First-principles data

* NpIr$_2$Si$_2$ in P4/nmm, tetragonal, +2.25% uniaxial strain along [001], other dimensions held: HSE06 (remark: not the ground state) magnetization M 0.8 μB/atom
* BaMoH6 in R-3m: EV93 magnetization M 0.3 μB/atom
* K2PuCl6 in P-3m1: PBEsol magnetization M 0.4 μB/atom
* Ti$_2$CoAg in I4/mmm, tetragonal: r²SCAN (remark: doubtful) magnetization M 0.4 μB/atom
* O in P42/mnm, at 6 GPa: r2SCAN+D3(BJ) magnetization M 1.0 μB/atom
* VMnAl$_2$ in P4/mmm, tetragonal, +3% biaxial strain in the (001) plane: PBEsol+SOC magnetization M 0.5 μB/atom
* Gd$_2$NBi in P4/nmm, tetragonal: PBEsol magnetization M 3.5 μB/atom
* nickel tungsten oxide in P2/c, monoclinic, -1% biaxial strain in the (010) plane: LAK magnetization M 0.3 μB/atom
* V$_2$Ni$_3$Pd$_3$ in Fmmm, orthorhombic: r²SCAN magnetization M 0.3 μB/atom
* Y2CrNiGe4 in Amm2: PBEsol (remark: not the ground state) magnetization M 0.4 μB/atom
* VGaF$_3$ in Pm$\bar{3}$m, cubic, +1% biaxial strain in the (001) plane: PBEsol magnetization M 0.0 μB/atom
* RhNi$_4$ in I4/mmm, tetragonal, +1% biaxial strain in the (001) plane: PBEsol magnetization M 0.6 μB/atom
* Hf$_2$CoIn in P4/mmm, tetragonal, spins alternating (110) planes: PBEsol+SOC magnetization M 0.0 μB/atom
* manganese tetraboride in Pnnm, orthorhombic: r2SCAN+rVV10 magnetization M 0.1 μB/atom
* LaFe$_2$Ga in P6$_3$/mmc, hexagonal, on the lattice of LaFe2Si: PBEsol magnetization M 0.4 μB/atom
* Ca2RuCu3O6 in C2/m: PBEsol magnetization M 0.2 μB/atom
* CrAsSe$_4$ in C2/m, monoclinic, spins up-up-down: HSE06 magnetization M 0.1 μB/atom
* Zr2Nb3CrN6 in P3m1: HSE06 magnetization M 0.2 μB/atom
* D019 Mn$_3$Sn: LDA magnetization M 2.6 μB/atom
* Ti$_8$Co$_3$Ag in P4/mmm, tetragonal: HSE06 magnetization M 0.1 μB/atom
* triiron nitride in P$\bar{6}$m2, hexagonal: PBEsol magnetization M 0.7 μB/atom [observed: Fe3N (ε, P6322): saturation moment per atom = 1.49 μB (298 K)]
* OsNiF$_6$ in R$\bar{3}$, rhombohedral: r²SCAN magnetization M 0.5 μB/atom
* uranium diantimonide in P4/nmm, tetragonal, +1.5% uniaxial strain along [100]: WC magnetization M 0.0 μB/atom
* Ba$_2$NiO$_3$F in P4/nmm, tetragonal: r2SCAN+rVV10 magnetization M 0.1 μB/atom